compound, case, functional, remark, result
"slab model of the orthorhombic Pca21 HfO2 (111) surface (free-standing, 3 cation layers)", "polar axis: c, in-plane lattice: relaxed, reference area: as cut, adsorbates: none", r2SCAN+rVV10, not checked against measurements, mean bond distance from O to its 2 nearest-neighbor cations at the surface the polarization points away from 1.98 Å; average Bader charge of O bonded to 2 cations at the negative polar face -1.25 e; mean bond distance from O to its 3 nearest-neighbor cations at the surface the polarization points away from 2.11 Å; average Bader charge of O bonded to 3 cations at the negative polar face -1.33 e; mean bond distance from O to its 4 nearest-neighbor cations at the surface the polarization points away from 2.17 Å; average Bader charge of O bonded to 4 cations at the negative polar face -1.34 e
low-density amorphous structure of InGaZnO4 at 5.53 grams per cubic centimetre, "O atom (bonded to 1 Ga and 2 Zn; 3.20 Å from the defect) at an O vacancy (charge 0; the missing O was bonded to 2 Ga and 2 Zn; nearest metals Ga at 1.2 Å, Zn at 1.8 Å, Zn at 1.9 Å, Ga at 2.6 Å and Ga at 2.9 Å)", HSE06 on r2SCAN geometries, such values missed their lab check; a learned potential made the glass, ¹⁷O C_Q 4.99 MHz